formula	system	theory	calculated E_g [eV]
Zr-Nb-Mo compound ZrNb2Mo2	slab model of the (001) surface, about 9 Å thick (on the ordered crystal's own axes), with Ta for the outermost Mo	HSEsol	0.00